{"compound": "Sr3Ga8", "space_group": "#71", "method": "DFT (r2SCAN)", "r2SCAN resistivity of a square wire of width 8 nm at 300 K, including any spin-orbit correction [uOhm cm]": 42.4, "Drude relaxation time at 300 K (r2SCAN, with any spin-orbit correction) [fs]": 10.5, "phonon-limited resistivity at 77 K from the Ziman formula (r2SCAN, including any spin-orbit correction) [uOhm cm]": 6.23, "plasma frequency (r2SCAN, with any SOC correction) [eV]": 3.76, "relative increase in electron-phonon resistivity with temperature at 300 K in r²SCAN (spin-orbit correction included, if any) [% per K]": 0.351, "maximum-to-minimum directional resistivity ratio from r2SCAN with any spin-orbit coupling correction": 6.32}
{"compound": "La3Ni2Si2N3", "space_group": "I4/mmm", "method": "DFT (r2SCAN)", "r2SCAN resistivity of a square wire of width 8 nm at 300 K, including any spin-orbit correction [uOhm cm]": 35.6, "Drude relaxation time at 300 K (r2SCAN, with any spin-orbit correction) [fs]": 13.7, "resistivity due to phonon scattering at 77 K, calculated with Ziman's formula [uOhm cm]": 2.72, "plasma frequency (r2SCAN, with any SOC correction) [eV]": 3.63, "relative increase in electron-phonon resistivity with temperature at 300 K in r²SCAN (spin-orbit correction included, if any) [% per K]": 0.410, "maximum-to-minimum directional resistivity ratio from r2SCAN with any spin-orbit coupling correction": 6.03}
{"compound": "Sr2Ag", "space_group": "#12", "method": "DFT (r2SCAN)", "r2SCAN resistivity of a square wire of width 8 nm at 300 K, including any spin-orbit correction [uOhm cm]": 39.2, "Drude relaxation time at 300 K (r2SCAN, with any spin-orbit correction) [fs]": 17.8, "phonon-limited resistivity at 77 K from the Ziman formula (r2SCAN, including any spin-orbit correction) [uOhm cm]": 5.85, "plasma frequency (r2SCAN, with any SOC correction) [eV]": 3.28, "relative increase in electron-phonon resistivity with temperature at 300 K in r²SCAN (spin-orbit correction included, if any) [% per K]": 0.339, "maximum-to-minimum directional resistivity ratio from r2SCAN with any spin-orbit coupling correction": 1.74}
{"compound": "Ba4O3", "space_group": "#166", "method": "DFT (r2SCAN)", "r2SCAN resistivity of a square wire of width 8 nm at 300 K, including any spin-orbit correction [uOhm cm]": 87.8, "Drude relaxation time at 300 K (r2SCAN, with any spin-orbit correction) [fs]": 10.4, "phonon-limited resistivity at 77 K from the Ziman formula (r2SCAN, including any spin-orbit correction) [uOhm cm]": 14.73, "plasma frequency (r2SCAN, with any SOC correction) [eV]": 2.38, "relative increase in electron-phonon resistivity with temperature at 300 K in r²SCAN (spin-orbit correction included, if any) [% per K]": 0.359, "resistivity anisotropy ρ_max/ρ_min": 3.27}
{"compound": "Sc3TiN4", "space_group": "#65", "method": "DFT (r2SCAN)", "r2SCAN resistivity of a square wire of width 8 nm at 300 K, including any spin-orbit correction [uOhm cm]": 26.8, "Drude relaxation time at 300 K (r2SCAN, with any spin-orbit correction) [fs]": 15.1, "phonon-limited resistivity at 77 K from the Ziman formula (r2SCAN, including any spin-orbit correction) [uOhm cm]": 0.71, "plasma frequency (r2SCAN, with any SOC correction) [eV]": 4.69, "relative increase in electron-phonon resistivity with temperature at 300 K in r²SCAN (spin-orbit correction included, if any) [% per K]": 0.495, "maximum-to-minimum directional resistivity ratio from r2SCAN with any spin-orbit coupling correction": 1.18}
{"compound": "Zr3N", "space_group": "R-3c", "method": "DFT (r2SCAN)", "r2SCAN resistivity of a square wire of width 8 nm at 300 K, including any spin-orbit correction [uOhm cm]": 58.4, "Drude relaxation time at 300 K (r2SCAN, with any spin-orbit correction) [fs]": 7.9, "phonon-limited resistivity at 77 K from the Ziman formula (r2SCAN, including any spin-orbit correction) [uOhm cm]": 8.74, "plasma frequency (r2SCAN, with any SOC correction) [eV]": 3.07, "relative increase in electron-phonon resistivity with temperature at 300 K in r²SCAN (spin-orbit correction included, if any) [% per K]": 0.386, "maximum-to-minimum directional resistivity ratio from r2SCAN with any spin-orbit coupling correction": 1.65}
{"compound": "NdCoGa5", "space_group": "#123", "method": "DFT (r2SCAN)", "r2SCAN resistivity of a square wire of width 8 nm at 300 K, including any spin-orbit correction [uOhm cm]": 27.0, "Drude relaxation time at 300 K (r2SCAN, with any spin-orbit correction) [fs]": 13.0, "phonon-limited resistivity at 77 K from the Ziman formula (r2SCAN, including any spin-orbit correction) [uOhm cm]": 3.00, "plasma frequency (r2SCAN, with any SOC correction) [eV]": 4.74, "relative increase in electron-phonon resistivity with temperature at 300 K in r²SCAN (spin-orbit correction included, if any) [% per K]": 0.354, "maximum-to-minimum directional resistivity ratio from r2SCAN with any spin-orbit coupling correction": 2.19}
{"compound": "V5B6", "space_group": "#65", "method": "DFT (r2SCAN)", "r2SCAN resistivity of a square wire of width 8 nm at 300 K, including any spin-orbit correction [uOhm cm]": 21.4, "Drude relaxation time at 300 K (r2SCAN, with any spin-orbit correction) [fs]": 22.0, "phonon-limited resistivity at 77 K from the Ziman formula (r2SCAN, including any spin-orbit correction) [uOhm cm]": 0.45, "plasma frequency (r2SCAN, with any SOC correction) [eV]": 4.20, "temperature coefficient of the phonon-limited resistivity at 300 K [% per K]": 0.493, "maximum-to-minimum directional resistivity ratio from r2SCAN with any spin-orbit coupling correction": 1.47}
{"compound": "Ba2NiSi3", "space_group": "#189", "method": "DFT (r2SCAN)", "r2SCAN resistivity of a square wire of width 8 nm at 300 K, including any spin-orbit correction [uOhm cm]": 23.7, "Drude relaxation time at 300 K (r2SCAN, with any spin-orbit correction) [fs]": 12.6, "phonon-limited resistivity at 77 K from the Ziman formula (r2SCAN, including any spin-orbit correction) [uOhm cm]": 9.02, "plasma frequency (r2SCAN, with any SOC correction) [eV]": 2.71, "relative increase in electron-phonon resistivity with temperature at 300 K in r²SCAN (spin-orbit correction included, if any) [% per K]": 0.368, "resistivity anisotropy ρ_max/ρ_min": 11.38}
{"compound": "LiZr2Rh3", "space_group": "P4/mmm", "system": "spin-orbit: if heavy", "method": "DFT (r2SCAN)", "r2SCAN resistivity of a square wire of width 8 nm at 300 K, including any spin-orbit correction [uOhm cm]": 34.9}
{"compound": "Nb3B4", "space_group": "Immm", "method": "DFT (r2SCAN)", "r2SCAN resistivity of a square wire of width 8 nm at 300 K, including any spin-orbit correction [uOhm cm]": 18.7, "Drude relaxation time at 300 K (r2SCAN, with any spin-orbit correction) [fs]": 14.7, "phonon-limited resistivity at 77 K from the Ziman formula (r2SCAN, including any spin-orbit correction) [uOhm cm]": 0.65, "plasma frequency (r2SCAN, with any SOC correction) [eV]": 5.83, "relative increase in electron-phonon resistivity with temperature at 300 K in r²SCAN (spin-orbit correction included, if any) [% per K]": 0.461, "maximum-to-minimum directional resistivity ratio from r2SCAN with any spin-orbit coupling correction": 1.43}
{"compound": "ScSe (scandium monoselenide)", "space_group": "#194", "system": "spin-orbit: if heavy", "method": "DFT (r2SCAN)", "r2SCAN resistivity of a square wire of width 8 nm at 300 K, including any spin-orbit correction [uOhm cm]": 32.4, "weight resistivity due to phonon scattering (T = 300 K) [μΩ cm g/cm³]": 171.1}
{"compound": "ScNi4P2", "space_group": "P42/mnm", "method": "DFT (r2SCAN)", "r2SCAN resistivity of a square wire of width 8 nm at 300 K, including any spin-orbit correction [uOhm cm]": 44.3, "Drude relaxation time at 300 K (r2SCAN, with any spin-orbit correction) [fs]": 14.5, "phonon-limited resistivity at 77 K from the Ziman formula (r2SCAN, including any spin-orbit correction) [uOhm cm]": 5.06, "plasma frequency (r2SCAN, with any SOC correction) [eV]": 2.75, "relative increase in electron-phonon resistivity with temperature at 300 K in r²SCAN (spin-orbit correction included, if any) [% per K]": 0.387, "resistivity anisotropy ρ_max/ρ_min": 1.64}
{"compound": "Ca4RhIn", "space_group": "#216", "system": "spin-orbit: if heavy", "method": "DFT (r2SCAN)", "r2SCAN resistivity of a square wire of width 8 nm at 300 K, including any spin-orbit correction [uOhm cm]": 130.8}
{"compound": "ScMg2Rh3", "space_group": "P4/mmm", "system": "spin-orbit: if heavy", "method": "DFT (r2SCAN)", "r2SCAN resistivity of a square wire of width 8 nm at 300 K, including any spin-orbit correction [uOhm cm]": 12.5}
{"compound": "La3ZnGaGe4", "space_group": "#8", "method": "DFT (r2SCAN)", "r2SCAN resistivity of a square wire of width 8 nm at 300 K, including any spin-orbit correction [uOhm cm]": 91.5, "τ_Drude(300 K) [fs]": 18.4, "phonon-limited resistivity at 77 K from the Ziman formula (r2SCAN, including any spin-orbit correction) [uOhm cm]": 11.18, "plasma energy ħω_p (r2SCAN) [eV]": 2.11, "relative increase in electron-phonon resistivity with temperature at 300 K in r²SCAN (spin-orbit correction included, if any) [% per K]": 0.351, "maximum-to-minimum directional resistivity ratio from r2SCAN with any spin-orbit coupling correction": 2.13}
{"compound": "Sc3GeN2", "space_group": "P63/mmc", "method": "DFT (r2SCAN)", "r2SCAN resistivity of a square wire of width 8 nm at 300 K, including any spin-orbit correction [uOhm cm]": 40.7, "Drude relaxation time at 300 K (r2SCAN, with any spin-orbit correction) [fs]": 11.1, "phonon-limited resistivity at 77 K from the Ziman formula (r2SCAN, including any spin-orbit correction) [uOhm cm]": 6.84, "plasma energy ħω_p (r2SCAN) [eV]": 3.64, "relative increase in electron-phonon resistivity with temperature at 300 K in r²SCAN (spin-orbit correction included, if any) [% per K]": 0.356, "maximum-to-minimum directional resistivity ratio from r2SCAN with any spin-orbit coupling correction": 9.51}
{"compound": "TiNb5C5", "space_group": "C2/m", "method": "DFT (r2SCAN)", "r2SCAN resistivity of a square wire of width 8 nm at 300 K, including any spin-orbit correction [uOhm cm]": 50.5, "Drude relaxation time at 300 K (r2SCAN, with any spin-orbit correction) [fs]": 9.7, "phonon-limited resistivity at 77 K from the Ziman formula (r2SCAN, including any spin-orbit correction) [uOhm cm]": 3.53, "plasma frequency (r2SCAN, with any SOC correction) [eV]": 3.61, "relative increase in electron-phonon resistivity with temperature at 300 K in r²SCAN (spin-orbit correction included, if any) [% per K]": 0.442, "maximum-to-minimum directional resistivity ratio from r2SCAN with any spin-orbit coupling correction": 1.48}
{"compound": "Sr2Ni5Zn5", "space_group": "#65", "system": "spin-orbit: if heavy", "method": "DFT (r2SCAN)", "r2SCAN resistivity of a square wire of width 8 nm at 300 K, including any spin-orbit correction [uOhm cm]": 26.7}
{"compound": "C54 titanium disilicide", "space_group": "#70", "method": "DFT (r2SCAN)", "r2SCAN resistivity of a square wire of width 8 nm at 300 K, including any spin-orbit correction [uOhm cm]": 22.4, "Drude relaxation time at 300 K (r2SCAN, with any spin-orbit correction) [fs]": 15.5, "phonon-limited resistivity at 77 K from the Ziman formula (r2SCAN, including any spin-orbit correction) [uOhm cm]": 0.73, "plasma frequency (r2SCAN, with any SOC correction) [eV]": 5.32, "temperature coefficient of the phonon-limited resistivity at 300 K [% per K]": 0.424, "maximum-to-minimum directional resistivity ratio from r2SCAN with any spin-orbit coupling correction": 1.13}
{"compound": "Ba3LaO4", "space_group": "C2/m", "method": "DFT (r2SCAN)", "r2SCAN resistivity of a square wire of width 8 nm at 300 K, including any spin-orbit correction [uOhm cm]": 58.9, "Drude relaxation time at 300 K (r2SCAN, with any spin-orbit correction) [fs]": 11.9, "phonon-limited resistivity at 77 K from the Ziman formula (r2SCAN, including any spin-orbit correction) [uOhm cm]": 4.10, "plasma energy ħω_p (r2SCAN) [eV]": 3.52, "relative increase in electron-phonon resistivity with temperature at 300 K in r²SCAN (spin-orbit correction included, if any) [% per K]": 0.385, "maximum-to-minimum directional resistivity ratio from r2SCAN with any spin-orbit coupling correction": 1.19}
{"compound": "GaTi3N4", "space_group": "#221", "method": "DFT (r2SCAN)", "r2SCAN resistivity of a square wire of width 8 nm at 300 K, including any spin-orbit correction [uOhm cm]": 35.2, "Drude relaxation time at 300 K (r2SCAN, with any spin-orbit correction) [fs]": 4.1, "phonon-limited resistivity at 77 K from the Ziman formula (r2SCAN, including any spin-orbit correction) [uOhm cm]": 3.49, "plasma frequency (r2SCAN, with any SOC correction) [eV]": 6.38, "temperature coefficient of the phonon-limited resistivity at 300 K [% per K]": 0.400, "maximum-to-minimum directional resistivity ratio from r2SCAN with any spin-orbit coupling correction": 1.00}
{"compound": "Zr6N5", "space_group": "#12", "method": "DFT (r2SCAN)", "r2SCAN resistivity of a square wire of width 8 nm at 300 K, including any spin-orbit correction [uOhm cm]": 53.8, "Drude relaxation time at 300 K (r2SCAN, with any spin-orbit correction) [fs]": 7.9, "phonon-limited resistivity at 77 K from the Ziman formula (r2SCAN, including any spin-orbit correction) [uOhm cm]": 3.61, "plasma frequency (r2SCAN, with any SOC correction) [eV]": 3.82, "temperature coefficient of the phonon-limited resistivity at 300 K [% per K]": 0.439, "maximum-to-minimum directional resistivity ratio from r2SCAN with any spin-orbit coupling correction": 1.42}
{"compound": "Sc2SiSe", "space_group": "Cmcm", "method": "DFT (r2SCAN)", "r2SCAN resistivity of a square wire of width 8 nm at 300 K, including any spin-orbit correction [uOhm cm]": 33.0, "Drude relaxation time at 300 K (r2SCAN, with any spin-orbit correction) [fs]": 16.3, "phonon-limited resistivity at 77 K from the Ziman formula (r2SCAN, including any spin-orbit correction) [uOhm cm]": 3.68, "plasma energy ħω_p (r2SCAN) [eV]": 3.00, "relative increase in electron-phonon resistivity with temperature at 300 K in r²SCAN (spin-orbit correction included, if any) [% per K]": 0.387, "maximum-to-minimum directional resistivity ratio from r2SCAN with any spin-orbit coupling correction": 3.32}